Computed values

CaYS2 (R-3m)
functional: DFT-r2SCAN
lattice parameter a: 3.933 Å
c lattice constant: 19.59 Å